Computed values

Compound	Symmetry	System	Functional	Result	expt.
Ag₅GaAs	P4/mmm	-	DFT-PBEsol	reflectance at 589 nm 61.77 %; refractive index at 589 nm 1.772; extinction coefficient at 589 nm 3.295	-
Pt₂NiAl₃	Fmmm	-	DFT-PBEsol	reflectance at 589 nm 63.14 %; refractive index at 589 nm 2.626; extinction coefficient at 589 nm 3.918; refractive index at 193 nm 1.070; extinction coefficient at 193 nm 1.874	-
α-WB	I4₁/amd	+3% [100] uniaxial strain	DFT (r2SCAN)	reflectance at 589 nm 62.26 %; refractive index at 589 nm 3.555; extinction coefficient at 589 nm 4.115; refractive index at 193 nm 2.389; extinction coefficient at 193 nm 2.535	-
Cr2GaC MAX phase	P63/mmc	-2% biaxial strain in the (0001) plane	DFT-PBEsol	reflectance at 589 nm 47.17 %; refractive index at 589 nm 4.309; extinction coefficient at 589 nm 2.107; refractive index at 193 nm 1.640; extinction coefficient at 193 nm 3.325	-
ZrV₂Ti₃Ge₂Si	Amm2	-	DFT (r2SCAN)	reflectance at 589 nm 54.98 %; refractive index at 589 nm 2.523; extinction coefficient at 589 nm 3.163; refractive index at 193 nm 1.736; extinction coefficient at 193 nm 2.150	-
MnAu₅	Pmmn	spin-restricted	DFT (r2SCAN)	reflectance at 589 nm 68.81 %; extinction coefficient at 589 nm 4.790; extinction coefficient at 193 nm 1.628	-
ZrAu5Ag2	I4/mmm	-	LAK	reflectance at 589 nm 59.09 %; refractive index at 589 nm 2.500; extinction coefficient at 589 nm 3.492; refractive index at 193 nm 1.126; extinction coefficient at 193 nm 1.611	-
Ba₃PbO₄	Amm2	-	HSE06+BSE	reflectance at 589 nm 17.86 %; refractive index at 589 nm 2.464	-
α-TiAu	-	-	TM	reflectance at 589 nm 58.23 %; refractive index at 589 nm 3.623; extinction coefficient at 589 nm 3.650; refractive index at 193 nm 1.200; extinction coefficient at 193 nm 2.195	-
In6N3P2As	Pmm2	-	DFT (r2SCAN)	reflectance at 589 nm 34.50 %; refractive index at 589 nm 3.516; extinction coefficient at 589 nm 1.038; refractive index at 193 nm 1.282; extinction coefficient at 193 nm 1.999	-
Ag₄Ge	P4/nbm	-	rMS-RPBEl	reflectance at 589 nm 66.78 %; refractive index at 589 nm 2.595; extinction coefficient at 589 nm 4.281; refractive index at 193 nm 0.965; extinction coefficient at 193 nm 1.517	-
PtMn₈	I4/mmm	-	DFT-PBEsol	reflectance at 589 nm 71.33 %; refractive index at 589 nm 3.976; extinction coefficient at 589 nm 5.542; refractive index at 193 nm 1.010; extinction coefficient at 193 nm 2.222	-
TaW₂Al₆	C222	-	OFR2	reflectance at 589 nm 48.79 %; refractive index at 589 nm 2.551; extinction coefficient at 589 nm 2.705; refractive index at 193 nm 1.891; extinction coefficient at 193 nm 3.327	-
Pt₃AgCd₂	P4/mmm	-	DFT (r2SCAN)	reflectance at 589 nm 56.78 %; refractive index at 589 nm 2.416; extinction coefficient at 589 nm 3.270; refractive index at 193 nm 1.345; extinction coefficient at 193 nm 1.648	-
Cu₄In₃Sn₃	P3m1	-	DFT (r2SCAN)	reflectance at 589 nm 77.77 %; extinction coefficient at 589 nm 5.548; refractive index at 193 nm 0.619; extinction coefficient at 193 nm 1.999	-
SrPbHf₂O₆	Pmma	Pmma chemical order, 67% hetero-pairs	OFR2	reflectance at 589 nm 17.03 %; refractive index at 589 nm 2.405; extinction coefficient at 589 nm 0.000; refractive index at 193 nm 2.353; extinction coefficient at 193 nm 1.705	-
Ta₂B	I4/mcm	-	DFT (r2SCAN)	reflectance at 589 nm 49.60 %; refractive index at 193 nm 2.296	-
Sr2Si3O8	C2/m	-	HSE06+BSE	reflectance at 589 nm 9.000 %; refractive index at 589 nm 1.857	-
Hf₆Ga₂B	P4/mmm	-	DFT (r2SCAN)	reflectance at 589 nm 50.07 %; refractive index at 589 nm 3.893; extinction coefficient at 589 nm 2.692; refractive index at 193 nm 1.576; extinction coefficient at 193 nm 2.421	-
BaSiO3	P212121	+2.4% biaxial strain in the (001) plane, other dimensions held	HSE06+BSE	reflectance at 589 nm 7.576 %; refractive index at 589 nm 1.760	unstrained BaSiO3 (P212121): refractive index 1.67
Au₆InSn	Cmmm	sheared by +0.75% between the [100] and [010] axes	rSCAN	reflectance at 589 nm 74.15 %; refractive index at 589 nm 1.695; extinction coefficient at 589 nm 4.355; refractive index at 193 nm 1.180; extinction coefficient at 193 nm 1.761	-
YTiTa₂O₈	P2	-	DFT-PBEsol	reflectance at 589 nm 13.70 %; refractive index at 589 nm 2.167; extinction coefficient at 589 nm 0.118; refractive index at 193 nm 2.043; extinction coefficient at 193 nm 1.349	-
ordered CsTe₀.₇₅Se₀.₂₅	Pm	-	TASK	reflectance at 589 nm 13.76 %; refractive index at 589 nm 2.179; extinction coefficient at 589 nm 0.005; refractive index at 193 nm 1.814; extinction coefficient at 193 nm 1.115	-
Ag₆InSn	P6̄m2	-	DFT (LDA)	reflectance at 589 nm 76.56 %; refractive index at 589 nm 1.340; extinction coefficient at 589 nm 4.170; refractive index at 193 nm 1.019; extinction coefficient at 193 nm 1.467	-